Compound & Space group & Case & Theory & Result & lab value \\
\hline
thulium stannate & Fd$\bar{3}$m & - & r2SCAN & density 8.36 g/cm³; energy above competing phases -32 meV/atom & - \\
CuBa$_2$F$_6$ & Cmce & - & r2SCAN+U+rVV10 & density 5.63 g/cm³; energy above competing phases -21 meV/atom & - \\
GaPt$_2$Sr$_2$ & C2/c & - & r2SCAN & density 8.98 g/cm³; energy above competing phases -17 meV/atom; cohesive energy 4.50 eV/atom; states at Fermi level 0.24 per eV per atom & - \\
Ga$_2$Ta$_3$ & P4/mbm & NM calculation & r2SCAN & density 13.80 g/cm³; cohesive energy 6.27 eV/atom; states at Fermi level 0.294 per eV per atom & - \\
TaTiC & Pnma & - & r2SCAN & density 9.92 g/cm³; energy above competing phases 10 meV/atom; cohesive energy 7.48 eV/atom; states at Fermi level 0.48 per eV per atom & - \\
Au$_2$PdLiO$_4$ & P2/m & NM calculation & r2SCAN & density 9.91 g/cm³; cohesive energy 3.61 eV/atom; states at Fermi level 0.198 per eV per atom & - \\
TaZr$_7$O$_{16}$ & P1 & - & r2SCAN & density 6.60 g/cm³; energy above competing phases 47 meV/atom; cohesive energy 7.47 eV/atom & - \\
cubic BaTiO3 & Pm-3m & no spin & r2SCAN & density 6.08 g/cm³; cohesive energy 6.45 eV/atom & BaTiO3 (cubic perovskite, Pm-3m): density = 6 g/cm³ \\